According to HSE, Co3Pt6Cu2Ni in C2/m, No. 12 has a calculated band gap Eg of 0.00 eV.

According to r2SCAN+D3(BJ), CuAuCdGeS3Te in P1, No. 1 (at 4 gigapascals) has a calculated band gap Eg of 0.63 eV.

According to HSE12s, VMo2CrO6 in R3, No. 146 has a calculated band gap Eg of 0.00 eV.

At the LDA level, 2H-silicon carbide in P63mc, No. 186 (uniaxial strain ∥ [1-100]: +1.6%) shows a calculated band gap Eg of 2.15 eV. In experiments on unstrained SiC (2H, P63mc), the band gap is 3.3 eV.

At the LDA (VWN) level, Hf4Ru in I4/m, No. 87 (at 6 gigapascals) shows a calculated band gap Eg of 0.00 eV.

According to HSE, CaPdGa2Sn in Fmm2, No. 42 has a calculated band gap Eg of 0.00 eV.

At the GGA-PBEsol level, ordered Mg0.5Zn0.5S in Pna21, No. 33 (ε_biax = +1% in the (001) plane) shows a calculated band gap Eg of 2.66 eV.

At the WC level, InGa2AlSb4 in I-42m, No. 121 (remark: doubtful: the gap is so narrow that the bands may be crossed or inverted) shows a calculated band gap Eg of 0.03 eV.